[HSE03] L21 NbCo2Al: cell volume per atom = 13.2 Å^3/atom
[GGA-PBEsol] In2Al2PAs3 [P-4m2]: cell volume per atom = 24.8 Å^3/atom